Relaxed structures from a DFT study of Ga on Ge's site next to interstitial Li in Ge (Fd-3m); at the measured lattice

They can include metastable forms, forms that only their symmetry keeps from distorting, and reference structures, such as a clean host or a free molecule. Many lattices were held, and may come from another functional. Learned potentials proposed many of the starting structures, and made any amorphous part.

A supercell with the defect (1 Ga, 215 Ge and 1 Li atoms), relaxed in r2SCAN:
217
Lattice="-16.9712 0.0001 0 -0.0001 16.9732 0 0 0 -16.9735" pbc="T T T"
Ge -16.265 0.71 -16.267
Ge -10.605 0.71 -16.266
Ge -4.949 0.712 -16.266
Ge -13.436 3.538 -16.266
Ge -7.781 3.535 -16.267
Ge -2.12 3.54 -16.268
Ge -16.265 6.374 -16.269
Ge -10.609 6.365 -16.266
Ge -4.952 6.357 -16.272
Ge -13.445 9.195 -16.268
Ge -7.782 9.194 -16.267
Ge -2.106 9.195 -16.282
Ge -16.264 12.007 -16.279
Ge -10.611 12.02 -16.267
Ge -4.962 12.022 -16.265
Li -2.073 11.979 -16.315
Ge -7.784 14.85 -16.266
Ge -13.426 14.854 -16.272
Ge -2.121 14.865 -16.267
Ge -12.019 2.126 -14.854
Ge -6.364 2.125 -14.851
Ge -0.705 2.127 -14.854
Ge -9.195 4.95 -14.854
Ge -14.852 4.957 -14.857
Ge -3.535 4.951 -14.853
Ge -12.025 7.784 -14.856
Ge -6.373 7.767 -14.86
Ge -0.719 7.781 -14.851
Ge -9.196 10.608 -14.853
Ge -12.02 13.439 -14.852
Ge -14.836 16.276 -14.86
Ge -9.194 16.269 -14.851
Ge -3.578 10.544 -14.809
Ge -14.847 10.623 -14.849
Ge -6.366 13.442 -14.848
Ge -0.643 13.481 -14.811
Ge -3.54 16.27 -14.848
Ge -13.431 0.713 -13.435
Ge -7.78 0.708 -13.437
Ge -2.121 0.712 -13.438
Ge -16.262 3.538 -13.437
Ge -10.608 3.536 -13.436
Ge -4.95 3.537 -13.437
Ge -13.437 6.365 -13.438
Ge -7.785 6.359 -13.434
Ge -2.116 6.357 -13.435
Ge -16.26 9.19 -13.446
Ge -10.61 9.191 -13.437
Ge -4.993 9.16 -13.395
Ge -13.426 12.017 -13.433
Ge -7.785 12.021 -13.437
Ge -2.122 12.022 -13.425
Ge -16.232 14.893 -13.395
Ge -10.608 14.851 -13.436
Ge -4.954 14.854 -13.433
Ge -14.847 2.125 -12.024
Ge -9.193 2.124 -12.023
Ge -3.536 2.125 -12.023
Ge -0.705 4.948 -12.019
Ge -12.021 4.952 -12.025
Ge -6.364 4.95 -12.023
Ge -14.849 7.781 -12.025
Ge -9.195 7.779 -12.023
Ge -3.528 7.767 -12.014
Ge -12.015 10.608 -12.018
Ge -6.379 10.614 -12.008
Ge -0.698 10.601 -12.025
Ge -14.837 13.431 -12.013
Ge -9.194 13.439 -12.022
Ge -3.54 13.442 -12.021
Ge -12.019 16.268 -12.023
Ge -6.367 16.27 -12.02
Ge -0.712 16.283 -12.008
Ge -16.26 0.715 -10.599
Ge -10.608 0.708 -10.607
Ge -4.95 0.708 -10.607
Ge -13.435 3.537 -10.608
Ge -7.78 3.535 -10.607
Ge -2.121 3.535 -10.606
Ge -16.263 6.364 -10.608
Ge -10.609 6.363 -10.608
Ge -4.953 6.359 -10.602
Ge -13.436 9.192 -10.608
Ge -7.788 9.189 -10.599
Ge -2.121 9.194 -10.605
Ge -16.266 12.021 -10.605
Ge -10.606 12.021 -10.604
Ge -4.95 12.021 -10.602
Ge -2.122 14.85 -10.603
Ge -13.431 14.853 -10.601
Ge -7.781 14.851 -10.606
Ge -12.021 2.123 -9.194
Ge -6.364 2.124 -9.194
Ge -0.707 2.125 -9.193
Ge -3.534 4.95 -9.191
Ge -14.848 4.951 -9.195
Ge -9.193 4.951 -9.194
Ge -12.02 7.779 -9.195
Ge -6.364 7.779 -9.192
Ge -0.704 7.779 -9.193
Ge -14.848 10.607 -9.193
Ge -9.195 10.609 -9.192
Ge -3.534 10.608 -9.191
Ge -12.02 13.437 -9.191
Ge -6.365 13.439 -9.193
Ge -0.705 13.437 -9.191
Ge -14.848 16.267 -9.192
Ge -9.193 16.267 -9.193
Ge -3.536 16.269 -9.193
Ge -13.435 0.706 -7.778
Ge -7.78 0.708 -7.779
Ge -2.121 0.71 -7.781
Ge -16.262 3.532 -7.783
Ge -10.608 3.535 -7.779
Ge -4.951 3.536 -7.778
Ge -13.435 6.363 -7.78
Ge -7.779 6.363 -7.778
Ge -2.122 6.365 -7.778
Ge -16.264 9.192 -7.776
Ge -10.605 9.191 -7.782
Ge -4.951 9.191 -7.777
Ge -13.437 12.021 -7.776
Ge -7.783 12.021 -7.78
Ge -2.121 12.02 -7.775
Ge -16.263 14.85 -7.776
Ge -10.609 14.851 -7.778
Ge -4.951 14.851 -7.779
Ge -14.848 2.122 -6.366
Ge -9.193 2.123 -6.366
Ge -3.533 2.126 -6.367
Ge -0.704 4.943 -6.375
Ge -12.02 4.951 -6.366
Ge -6.362 4.952 -6.365
Ge -14.846 7.777 -6.367
Ge -9.192 7.779 -6.366
Ge -3.531 7.783 -6.361
Ge -12.012 10.607 -6.374
Ge -6.369 10.608 -6.371
Ge -0.705 10.608 -6.361
Ge -14.853 13.433 -6.36
Ge -9.196 13.437 -6.367
Ge -3.536 13.439 -6.367
Ge -12.022 16.265 -6.364
Ge -6.364 16.268 -6.367
Ge -0.706 16.272 -6.371
Ge -16.263 0.706 -4.951
Ge -10.609 0.706 -4.951
Ge -4.953 0.713 -4.955
Ge -13.435 3.534 -4.952
Ge -7.779 3.537 -4.951
Ge -2.122 3.538 -4.95
Ge -16.265 6.351 -4.963
Ge -10.606 6.363 -4.951
Ge -13.423 9.194 -4.963
Ge -7.78 9.192 -4.95
Ge -4.954 12.017 -4.96
Ge -7.786 14.853 -4.955
Ge -2.116 14.854 -4.96
Ge -4.949 6.365 -4.95
Ge -2.119 9.194 -4.941
Ge -16.267 12.018 -4.94
Ge -10.61 12.021 -4.949
Ge -13.437 14.849 -4.949
Ge -0.692 7.766 -3.551
Ge -12.02 2.122 -3.538
Ge -6.363 2.125 -3.538
Ge -0.703 2.125 -3.539
Ge -14.845 4.95 -3.54
Ge -9.191 4.951 -3.538
Ge -3.531 4.956 -3.534
Ge -12.019 7.777 -3.54
Ge -6.362 7.781 -3.537
Ge -14.836 10.594 -3.549
Ge -9.194 10.607 -3.538
Ge -3.538 10.623 -3.538
Ge -12.026 13.433 -3.533
Ge -6.374 13.431 -3.549
Ge -0.721 13.44 -3.537
Ge -14.85 16.265 -3.536
Ge -9.195 16.267 -3.538
Ge -3.528 16.276 -3.55
Ge -16.231 9.157 -2.155
Ge -4.992 14.893 -2.154
Ge -13.436 0.706 -2.122
Ge -7.788 0.715 -2.125
Ge -2.12 0.71 -2.121
Ge -16.263 3.539 -2.122
Ge -10.604 3.532 -2.124
Ge -4.95 3.538 -2.123
Ge -13.423 6.351 -2.121
Ge -7.779 6.364 -2.123
Ge -2.119 6.374 -2.121
Ge -10.611 9.192 -2.122
Ge -4.941 9.19 -2.126
Ge -13.446 12.018 -2.119
Ge -7.782 12.021 -2.12
Ge -2.108 12.007 -2.122
Ge -16.261 14.841 -2.125
Ge -10.61 14.85 -2.123
Ga -0.634 10.54 -0.779
Ge -3.577 13.481 -0.771
Ge -14.847 2.125 -0.711
Ge -9.193 2.125 -0.708
Ge -3.533 2.127 -0.71
Ge -12.011 4.943 -0.71
Ge -6.368 4.948 -0.709
Ge -0.704 4.957 -0.71
Ge -14.834 7.766 -0.722
Ge -9.193 7.779 -0.711
Ge -3.536 7.781 -0.695
Ge -12.025 10.608 -0.709
Ge -6.362 10.601 -0.717
Ge -14.849 13.441 -0.693
Ge -9.196 13.437 -0.709
Ge -12.015 16.273 -0.709
Ge -6.379 16.283 -0.702
Ge -0.696 16.267 -0.718
